Calculated properties

Task: estimate the PBEsol result for monoclinic AgAuS4 (P2/c, No. 13).
Answer: shear modulus (VRH average) 21.97 GPa, aggregate Young's modulus Y (VRH) 56.83 GPa, Poisson's ratio νH in the Hill approximation 0.294, longitudinal sound speed in the polycrystalline material 3.510 km/s and isotropic aggregate VS 1.897 km/s

Q: What does PBEsol give for monoclinic PbSnLi2Se3 (Cm, No. 8)?
A: The shear modulus (VRH average) is 16.20 GPa, the aggregate Young's modulus Y (VRH) is 39.93 GPa, the Γ-point frequency of the computational cell's topmost phonon branch is 378.6 cm^-1, the energy relative to the composition-weighted average of Li2Sn2Se3 and Li2Pb2Se3 in their C2/m forms is -1.066 meV per atom, the Poisson's ratio νH in the Hill approximation is 0.232 and the longitudinal sound speed in the polycrystalline material is 2.848 km/s.